Simulation summary

At the HSEsol level, Sc2HfGe2(100) (P4/mbm) (14.2 Å film) shows an average DOS within approximately ±0.2 eV of the Fermi level of 0.780 states/eV per atom.
According to HSE06 hybrid DFT, Hf4SiP(101) (P4/mcc) (6.0 Å film) has an average DOS within approximately ±0.2 eV of the Fermi level of 0.445 states/eV per atom.
At the HSE06 hybrid DFT level, Zr2S3(010) (C2/m) (10.7 Å film) shows an average DOS within approximately ±0.2 eV of the Fermi level of 0.358 states/eV per atom.
According to WC, La3Al2Sn2 (Immm) has an average DOS within approximately ±0.2 eV of the Fermi level of 0.933 states/eV per atom.
According to GGA-PBEsol, Mo3Ag (Cmmm) has an average DOS within approximately ±0.2 eV of the Fermi level of 0.665 states/eV per atom, a Fermi velocity averaged over the Fermi surface of 5.866 10⁵ m/s, a Hill shear modulus of 50.61 GPa, a Young's modulus E in the Hill approximation of 141.1 GPa, a ν_H of 0.394 and a longitudinal wave speed c_L in a polycrystal of 5.255 km/s.
At the GGA-PBEsol level, Zr2WGe2 (P4/mbm) shows an average DOS within approximately ±0.2 eV of the Fermi level of 0.302 states/eV per atom, a Hill shear modulus of 102.9 GPa, a Young's modulus E in the Hill approximation of 257.8 GPa, a C11 of 295.1 GPa, a C12 of 147.3 GPa and a C13 of 109.3 GPa.
At the HSE06 hybrid DFT level, SrAuIn(100) (Pnma) (3.8 Å film) shows an average DOS within approximately ±0.2 eV of the Fermi level of 0.692 states/eV per atom.
At the GGA-PBEsol level, Sc4AsSe3(100) (I4/mmm) (5.4 Å film) (remark: doubtful) shows an average DOS within approximately ±0.2 eV of the Fermi level of 0.561 states/eV per atom.
According to vdW-DF-C09, the (110) surface of Ti8Ta (I4/mmm) (18.4 Å film) has an average DOS within approximately ±0.2 eV of the Fermi level of 1.826 states/eV per atom.
According to HSE12s, YC(010) (C2/m) (8.7 Å film) has an average DOS within approximately ±0.2 eV of the Fermi level of 0.655 states/eV per atom.
At the r2SCAN meta-GGA level, La3BiS2 (P-3m1) shows an average DOS within approximately ±0.2 eV of the Fermi level of 0.474 states/eV per atom.
According to r2SCAN meta-GGA, Pd7AlGe2(100) (I4/mmm) (8.0 Å film) has an average DOS within approximately ±0.2 eV of the Fermi level of 0.357 states/eV per atom.
At the rev-vdW-DF2 level, HfNbSn (I4/mmm) shows an average DOS within approximately ±0.2 eV of the Fermi level of 0.525 states/eV per atom.
At the r2SCAN+SOC level, the (11-20) surface of Sr2LaRh (R3m) (10.4 Å film) shows an average DOS within approximately ±0.2 eV of the Fermi level of 0.811 states/eV per atom.
At the HISS level, a (001) film of Sr3AgIn (about 11 Å thick ({110} on the underlying tetragonal axes), with Ga for the outermost In) (remark: doubtful) shows an average DOS within approximately ±0.2 eV of the Fermi level of 0.718 states/eV per atom.
At the rev-vdW-DF2 level, BaRh2B2(101) (I4/mmm) (11.0 Å film) shows an average DOS within approximately ±0.2 eV of the Fermi level of 0.464 states/eV per atom.